{"formula": "AsH3 adsorbed on Si0.5Ge0.5(100)-(2×1), with one Cl on each dimer atom", "case": "coverage 0.82 per nm², intact", "xc": "r²SCAN+rVV10", "remark": "one random arrangement of the alloy", "shortest non-bonded adsorbate As to surface Cl distance [Å]": 3.61, "largest change in d(As–H) from the free to the adsorbed molecule [Å]": -0.001}